First-principles data

compound	space group	case	functional	remark	result
K3AuSe2	R-3c	neutral K vacancy (VK), 24 atoms per supercell	r2SCAN meta-GGA	-	net spin moment of the cell 1 μB; largest spin moment on one atom 0.086 μB
ErAgTe2 (001)	P-421m	9.4 Å slab	r2SCAN meta-GGA	doubtful: the cell isn't fully relaxed	magnetic moment 0.75 μB per atom
delafossite LaCuO2	-	substitutional Lu impurity at the La site (LuLa), 1/8 substitution	MACE-MPA-0 (machine-learned potential)	-	substitution energy -0.01 eV
CoPtNi3Al3 (110)	P4mm	4.0 Å slab	r2SCAN meta-GGA	-	work function 4.85 eV